Compound; Symmetry; System; Functional; Lowering of the kink energy by relaxation [meV]; Number of missing neighbours per kink (within 3.25 Å, beyond the straight step's)
Ir; Fm-3m; kink in a densely packed, square-faceted step of type A on the (111) facet, derived from the unreconstructed high-index (659) face with one kink every 9.5 Å and 8.9 Å wide terraces; PBEsol; 90; 1